Simulation summary

DFT-HSE06 predicts that tin at the aluminum position in ordered AlSb0.5As0.5 [P-4m2, No. 115] (an ordered alloy) has a minimum Sn–As interatomic distance in charge state +1 of 2.63 angstrom and a Sn displacement from the ideal lattice site, charge state +1 of 0.03 angstrom.